Computed values

Task: estimate the DFT-r2SCAN result for YSc3In3N7 [#8].
Answer: lattice parameter a 14.35 Å, b 3.290 Å and unit-cell edge length c 7.953 Å

Q: What does DFT-r2SCAN give for a Cd_Ag center (4-fold site) in Ba2Ag3GaSn4 [#115] (1 in 12)?
A: The lattice parameter a is 4.780 Å, the unit-cell edge length c is 11.78 Å, the average distance from the dopant site to its 4 nearest neighbors is 2.888 Å and the atomic volume change ΔΩ/Ω0 is 0.574 %.

Task: estimate the DFT-r2SCAN result for IrCoGe4 [P4/mmm].
Answer: lattice parameter a 4.035 Å and unit-cell edge length c 5.871 Å

Q: What does DFT-PBEsol give for an In_Si center (site 2 of 4) in HfTi4Mo3Si8 [#25] (1 in 16)?
A: The lattice parameter a is 3.146 Å, the b is 8.025 Å, the unit-cell edge length c is 9.509 Å, the average distance from the dopant site to its 12 nearest neighbors is 2.878 Å and the atomic volume change ΔΩ/Ω0 is 1.677 %.

Task: estimate the DFT-r2SCAN result for Pd substituting for Rh in Hf2RuRh [Fm-3m] (1 in 8).
Answer: lattice parameter a 6.491 Å, average distance from the dopant site to its 8 nearest neighbors 2.819 Å and atomic volume change ΔΩ/Ω0 0.350 %

Q: What does DFT-r2SCAN give for ordered ScVGe0.5Si0.5 [#99]?
A: The lattice parameter a is 3.737 Å and the unit-cell edge length c is 7.214 Å.

Q: What does DFT-HSE06 give for a Pd_Sn center in cassiterite (stannic oxide) (6.25% Pd)?
A: The lattice parameter a is 4.740 Å, the unit-cell edge length c is 3.182 Å, the average distance from the dopant site to its 6 nearest neighbors is 1.998 Å and the atomic volume change ΔΩ/Ω0 is -0.816 %.

Q: What does rVV10 give for a Sn_Se center (site 4 of 4) in niobium diselenide (NbSe2) [#187] (1 in 24)?
A: The lattice parameter a is 3.495 Å, the unit-cell edge length c is 25.56 Å, the average distance from the dopant site to its 3 nearest neighbors is 3.059 Å and the atomic volume change ΔΩ/Ω0 is -0.423 %.

Task: estimate the DFT-HSE06 result for a Hg_Ag center in AgCNS [#58] (1 in 8).
Answer: lattice parameter a 7.290 Å, b 11.53 Å, unit-cell edge length c 4.333 Å, mean shortest interatomic distance from the doping site 2.527 Å and atomic volume change ΔΩ/Ω0 3.306 %

Q: What does DFT-r2SCAN give for Fe substituting for Si in 3C-SiC [F-43m] (1 in 27)?
A: The lattice parameter a is 4.358 Å, the average distance from the dopant site to its 4 nearest neighbors is 1.898 Å and the atomic volume change ΔΩ/Ω0 is 0.119 %.

Task: estimate the DFT-r2SCAN result for Pd12Ag3Ga [#123].
Answer: lattice parameter a 3.966 Å and unit-cell edge length c 15.56 Å

Task: estimate the DFT-PBEsol result for Fe substituting for Cr in beta-Cr2N [P-31m] (5.56% Fe).
Answer: lattice parameter a 4.708 Å, unit-cell edge length c 4.368 Å, average distance from the dopant site to its 3 nearest neighbors 1.901 Å and atomic volume change ΔΩ/Ω0 -0.283 %

Task: estimate the DFT-r2SCAN result for Mg8YZn4 [I4/mmm].
Answer: lattice parameter a 9.740 Å and unit-cell edge length c 5.409 Å

Q: What does DFT-r2SCAN give for an Al_Si center (next to 2 Nb, 9 Si and 3 W) in Nb2WSi6 [#21] (4.17% Al)?
A: The lattice parameter a is 4.729 Å, the b is 8.261 Å, the unit-cell edge length c is 6.542 Å, the average distance from the dopant site to its 14 nearest neighbors is 2.832 Å and the atomic volume change ΔΩ/Ω0 is 0.528 %.

Q: What does DFT-r2SCAN give for Zr substituting for Nb (site 1 of 5) in Nb14MoRh [P4/mmm] (1 in 28)?
A: The lattice parameter a is 6.540 Å, the unit-cell edge length c is 6.578 Å, the average distance from the dopant site to its 8 nearest neighbors is 2.892 Å and the atomic volume change ΔΩ/Ω0 is 0.657 %.

Q: What does DFT-r2SCAN give for a Si_Al center (site 1 of 4) in Ga4Al4N7As [#8] (1 in 8)?
A: The lattice parameter a is 21.99 Å, the b is 3.249 Å, the unit-cell edge length c is 5.650 Å, the average distance from the dopant site to its 4 nearest neighbors is 1.800 Å and the atomic volume change ΔΩ/Ω0 is 0.531 %.

Task: estimate the DFT-r2SCAN result for a Pt_Ag center in φ-AgIn2 (1 in 8).
Answer: lattice parameter a 6.872 Å, unit-cell edge length c 5.628 Å, average distance from the dopant site to its 10 nearest neighbors 2.870 Å and atomic volume change ΔΩ/Ω0 -1.316 %

Task: estimate the DFT-r2SCAN result for YSc2PtGa3Ge2 [#38].
Answer: lattice parameter a 4.107 Å, b 12.01 Å and unit-cell edge length c 6.667 Å

Task: estimate the DFT-r2SCAN result for palladium ditelluride (PdTe2) [#62].
Answer: lattice parameter a 14.14 Å, b 4.075 Å and unit-cell edge length c 5.284 Å

Q: What does DFT-r2SCAN give for a Ge_Al center in hcp aluminum (1.39% Ge)?
A: The lattice parameter a is 2.827 Å, the unit-cell edge length c is 4.653 Å, the average distance from the dopant site to its 12 nearest neighbors is 2.843 Å and the atomic volume change ΔΩ/Ω0 is 0.581 %.

Q: What does DFT-r2SCAN give for Mg4Au2In [#166]?
A: The lattice parameter a is 4.661 Å, the unit-cell edge length c is 22.59 Å, the ρ is 7.105 g/cc, the mean nearest-neighbor separation is 2.759 Å and the shortest interatomic distance d_min is 2.708 Å.

Q: What does DFT-r2SCAN give for an In_Hg center (site 1 of 2) in ordered Mg0.25Hg0.75Se [#121] (1 in 12)?
A: The lattice parameter a is 6.146 Å, the unit-cell edge length c is 12.30 Å, the average distance from the dopant site to its 4 nearest neighbors is 2.635 Å and the atomic volume change ΔΩ/Ω0 is 1.036 %.

Task: estimate the DFT-PBEsol result for CeBr3 [P63/m].
Answer: lattice parameter a 7.974 Å, unit-cell edge length c 4.291 Å, ρ 5.339 g/cc, mean nearest-neighbor separation 3.009 Å and shortest interatomic distance d_min 3.009 Å
Measurements on CeBr3 (P63/m) find a = 7.936, c = 4.435 Å (D0_19) and a density of 5.18 g/cm³ (hexagonal, 298 K).

Q: What does DFT-r2SCAN give for a Mn_Cu center in ZrCuSi [#62] (1 in 8)?
A: The lattice parameter a is 6.527 Å, the b is 3.892 Å, the unit-cell edge length c is 7.276 Å, the average distance from the dopant site to its 4 nearest neighbors is 2.394 Å and the atomic volume change ΔΩ/Ω0 is -0.173 %.